MoP (space group P-6m2), rhenium-for-molybdenum substitution (ReMo), rich limits set by the pure elements or spontaneous vacancies, ignoring other compounds | RPBE on r2SCAN geometries (remark: not checked against measurements) | solution energy (Mo-rich, Re from bulk Re): 0.86 eV | solution energy (P-rich, Re from bulk Re): -0.40 eV
MoSi₂ (space group I4/mmm), calcium-for-molybdenum substitution (CaMo) | optB86b-vdW on r2SCAN geometries (remark: not checked against measurements; may not be converged with the cell's size) | solution energy (against bulk Ca and bulk Mo): 4.04 eV
AlRh (space group Pm-3m), antimony-for-aluminum substitution (SbAl), rich limits set by the pure elements or spontaneous vacancies, ignoring other compounds | optB86b-vdW on r2SCAN geometries (remark: not checked against measurements) | solution energy (Rh-rich, Sb from bulk Sb): 1.23 eV | solution energy (Al-rich, Sb from bulk Sb): 2.97 eV
Al₂O₃ in non-crystalline form, one triplet O2 molecule, at one cell's lowest site, centred 2.47 Å from the nearest atom of the undisturbed glass, closest contact O to Al 2.40 Å | r2SCAN on r2SCAN+rVV10 geometries (remark: not checked against measurements; a learned potential made the glass; the search can miss sites where the gas takes an electron or reacts) | solution energy (from the free gas, negative if bound): 1.37 eV